Computed values

Formula  Symmetry  System  Functional  Computed band gap [eV]
NbHf<sub>3</sub>Se<sub>7</sub>Te  P3m1, #156  -  TM  0.00
Cd<sub>2</sub>Pb<sub>3</sub>S<sub>3</sub>Te<sub>2</sub>  R3m, #160  +3% [1-100] uniaxial strain, lateral dimensions fixed  DFT (r2SCAN)  0.96
InAg<sub>2</sub>Br<sub>5</sub>  Cmcm, #63  -  hybrid DFT (HSE06)  1.70
VAlO<sub>4</sub>  Cmcm, #63  -  BLYP  2.99
Al₂Cd₂SiGeO₈F₂  C2, No. 5  uniaxially strained by -0.8% along [010]  hybrid DFT (HSE06)  4.47
C<sub>2</sub>H<sub>4</sub>N<sub>2</sub>NiS<sub>4</sub>  P2<sub>1</sub>/c, #14  -  HISS  3.80
PdTl<sub>2</sub>S<sub>2</sub>  Cmc2<sub>1</sub>, #36  keeping the K<sub>2</sub>PdS<sub>2</sub> lattice  PBE0  1.17
Ac<sub>2</sub>S<sub>2</sub>Te  P-3m1, #164  -  CAM-B3LYP  5.81
Zn<sub>2</sub>PbSTe<sub>2</sub>  Imm2, #44  -  DFT (r2SCAN)  1.17
TiAl<sub>2</sub>O<sub>5</sub>  Pnnm, #58  under biaxial strain of +1% in the (010) plane  hybrid DFT (HSE06)  5.61
Ti3PtB4  Pmmm  on the lattice of V3PtB4  DFT (r2SCAN)  0.00
SnNiCu  P-62m, #189  -  TASK  0.00